## tetragonal Be$_2$CuRh (P4/mmm)
r2SCAN results
formation energy per atom: -0.46 eV atom⁻¹

## orthorhombic Cl$_3$Cs$_2$Li (Cmcm)
r2SCAN+rVV10 results
formation energy per atom: -2.26 eV atom⁻¹

## C15 LaNi2 (Fd-3m)
r2SCAN results
formation energy per atom: -0.25 eV atom⁻¹
observed: LaNi2 (phase not stated): formation enthalpy -59.9 kJ/mol

## tetragonal Bi$_2$LiPb (P4/mmm)
r2SCAN results
formation energy per atom: -0.13 eV atom⁻¹